1. Be4SO3 (Amm2, #38), (001) biaxial strain, ε∥ = +2%, ε⊥ = 0: r²SCAN+D3(BJ) εs 9.5
2. ordered SrMnSn0.5Ge0.5 (Imma, #74): PBEsol (remark: not the ground state) formation enthalpy -0.22 eV/atom
3. Ba2AlTaO6 (Fm-3m, #225): LDA average electron effective mass 0.78 m_0
4. MoPt2 (Immm), -2% uniaxial strain along [010]: MEAM (force field) (remark: without LO-TO splitting) highest-frequency Γ mode without LO–TO splitting 216 1/cm
5. ordered Ga0.6Al0.4P (Imm2, #44): PBEsol calculated energy band gap 1.44 eV
6. stannite Cu2MnSnSe4 (I-42m, #121), +2% isotropic strain within the (001) plane: PBEsol+DMFT largest long-lived d-shell local moment in the paramagnetic state 4.499 μ_B, maximum equal-time d-shell moment 4.543 μ_B
7. Ba2Ca2Zn2BiAs3 (Cm, #8): HSE06 calculated energy band gap 0.80 eV
8. AlCo2Ni (P4/mmm, #123): HISS (remark: doubtful: it relaxed to a cell whose proportions differ from the given one's by over 8%) net magnetization 0.75 Bohr magnetons per atom
9. ZnHgS2 (I-42d): r2SCAN average electron effective mass 0.11 m_0
10. ScSb2Se2S2Br (C2/m, #12), uniaxial strain ∥ [010]: +2%: rVV10 lowest q = 0 optical phonon frequency ν_opt (minus sign if imaginary) 44.74 1/cm
11. As2S2Se (R-3m, #166): rVV10 bulk modulus 43 GPa
12. CrRh2Sn (I4/mmm), +2% uniaxial strain along [110], other dimensions held: PBEsol near-Fermi-level density of states (DOS, window half-width ≈ 0.4 eV) 0.593 states/eV per atom, highest zone-center phonon frequency of the computed cell 244.4 1/cm, largest atomic spin magnetic moment 2.771 μ_B, total energy per atom referenced to zero strain 6.059 meV per atom, σ_uniaxial (tensile > 0) 6.231 GPa